Computed values

[r²SCAN] orthorhombic HfCs2O3 [No. 63]: density = 6.33 g/cm³, energy above competing phases = -71 meV/atom, cohesive energy = 5.40 eV/atom
[r²SCAN] monoclinic Be2Ge2AsP3 [No. 5]: density = 3.81 g/cm³, energy above competing phases = 4 meV/atom, cohesive energy = 3.86 eV/atom
[r2SCAN+U] Co3(BO3)(PO4) [Cm]: formation energy = -2.0 eV/atom
[r²SCAN] Sc5O6 [C2/m], (10-1) surface: work function = 1.8 eV